Computed values

the Ba-Mn-Al compound BaMnAl3 (space group No. 221) was studied in LDA (remark: doubtful), where its electronic density of states near the Fermi level (within about 0.4 eV) equals 0.447 states/eV per atom.

A neutral Se vacancy (V(Se)) (site 5 of 9) in Hf4TaSSe9 (space group No. 1) (calculated in a cell of 30 atoms) was studied in r2SCAN, where its electronic density of states near the Fermi level (within about 0.4 eV) equals 0.211 states/eV per atom.

A W atom occupying a Hf lattice site (W(Hf)) in Hf-Ni-Zn-Al compound HfNi2ZnAl4 (space group No. 139) (1/4 substitution) was studied in rVV10, where its electronic density of states near the Fermi level (within about 0.4 eV) equals 0.327 states/eV per atom.

A neutral Pd-on-P antisite defect (Pd(P)) in magnesium palladium phosphide MgPd3P (space group No. 2) (calculated in a cell of 30 atoms) was studied in optPBE-vdW, where its electronic density of states near the Fermi level (within about 0.4 eV) equals 0.412 states/eV per atom.

A Br atom occupying a Te lattice site (Br(Te)) (7-fold site) in Sc7Si2Te2 (space group No. 44) (1/6 substitution) was studied in r2SCAN+rVV10, where its electronic density of states near the Fermi level (within about 0.4 eV) equals 0.878 states/eV per atom.

Within optB86b-vdW, LaAg2CdIn (space group P4/mmm) is found to have an electronic density of states near the Fermi level (within about 0.4 eV) of 0.725 states/eV per atom.

Rb2PdF5 (space group P4/mmm) was studied in WC, where its electronic density of states near the Fermi level (within about 0.4 eV) equals 0.079 states/eV per atom.

Ta2Mo5C3N4 (space group No. 187) was studied in PBEsol, where its electronic density of states near the Fermi level (within about 0.4 eV) equals 0.408 states/eV per atom, its Voigt–Reuss–Hill shear modulus equals 205.9 GPa, its aggregate Young's modulus Y (VRH) equals 518.2 GPa, its c11 equals 634.9 GPa, its c12 equals 191.2 GPa and its c13 equals 194.2 GPa.

Within r2SCAN, the Sc-Zr-Ru compound ScZrRu2 (space group No. 225) (remark: doubtful: the average over energy may be far from the value at the Fermi level itself, and can even change the other way) is found to have an electronic density of states near the Fermi level (within about 0.4 eV) of 0.462 states/eV per atom.

W substituting for Cr in V3Cr2 (space group I4/mmm) (1 in 10) was studied in LDA, where its electronic density of states near the Fermi level (within about 0.4 eV) equals 1.181 states/eV per atom.

Within LDA, a neutral La vacancy (V(La)) in lanthanum iron silicide LaFeSi3 (space group No. 107) (calculated in a cell of 25 atoms) (remark: doubtful: the average over energy may be far from the value at the Fermi level itself, and can even change the other way) is found to have an electronic density of states near the Fermi level (within about 0.4 eV) of 0.581 states/eV per atom.

Within r2SCAN, Ti3V2CN4 (space group No. 107) is found to have an electronic density of states near the Fermi level (within about 0.4 eV) of 0.492 states/eV per atom.

Within TASK, a vanadium atom occupying a Nb lattice site in 2H-niobium disulfide (1/8 substitution) is found to have an electronic density of states near the Fermi level (within about 0.4 eV) of 0.411 states/eV per atom, a spin polarization around the Fermi energy of -4.18 % and a highest spin magnetic moment among all atomic sites of 1.747 μB.

the lanthanum copper manganese arsenide La2Cu9Mn3As7 (space group No. 174) was studied in PBEsol (remark: not the ground state), where its electronic density of states near the Fermi level (within about 0.4 eV) equals 0.399 states/eV per atom, its spin polarization around the Fermi energy equals -15.28 % and its highest spin magnetic moment among all atomic sites equals 3.630 μB.

Within r2SCAN, a Bi atom occupying a Sb lattice site (Bi(Sb)) in ordered ScAs0.5Sb0.5 (space group No. 194) (1/8 substitution) (remark: doubtful) is found to have an electronic density of states near the Fermi level (within about 0.4 eV) of 0.208 states/eV per atom.

Within HSE06, the Pd-Au-Ag compound PdAu9Ag2 (space group No. 123) is found to have an electronic density of states near the Fermi level (within about 0.4 eV) of 0.224 states/eV per atom.

Within HISS, an As atom occupying a Ti lattice site (As(Ti)) (site 2 of 2) in Ni3Ti-type TiPd3 (25% As doping) is found to have an electronic density of states near the Fermi level (within about 0.4 eV) of 0.318 states/eV per atom.

Within r2SCAN, a Mn atom occupying an In lattice site (Mn(In)) in Ni3Sn-type Ti3In (1/6 substitution) (remark: doubtful: the cells may be in different spin or electronic states, so their differences needn't come from the stated change) is found to have an electronic density of states near the Fermi level (within about 0.4 eV) of 1.034 states/eV per atom.

A neutral Ti vacancy (V(Ti)) in tantalum titanium carbide Ta2TiC3 (space group No. 164) (calculated in a cell of 48 atoms) was studied in HSE06, where its electronic density of states near the Fermi level (within about 0.4 eV) equals 0.213 states/eV per atom.

Within PBEsol, the Ca-Mg-La-Ag compound CaMg2LaAg4 (space group No. 166) is found to have an electronic density of states near the Fermi level (within about 0.4 eV) of 0.561 states/eV per atom.

Zr2MoN3 (space group C2/m) was studied in HSE12s, where its electronic density of states near the Fermi level (within about 0.4 eV) equals 0.238 states/eV per atom.

A Ti atom occupying a Nb lattice site (Ti(Nb)) in ordered Ta2.5Nb0.5Rh (space group No. 115) (1/4 substitution) was studied in TM, where its electronic density of states near the Fermi level (within about 0.4 eV) equals 0.667 states/eV per atom.

Within r2SCAN+rVV10+SOC, a W atom occupying a Ta lattice site (W(Ta)) in Ta-Ni-Al compound TaNi2Al5 (space group No. 139) (1/5 substitution) is found to have an electronic density of states near the Fermi level (within about 0.4 eV) of 0.324 states/eV per atom.

A neutral Zr vacancy (V(Zr)) in zirconium titanium nitride ZrTi4N2 (space group No. 166) (calculated in a cell of 28 atoms) was studied in BLYP, where its electronic density of states near the Fermi level (within about 0.4 eV) equals 0.863 states/eV per atom.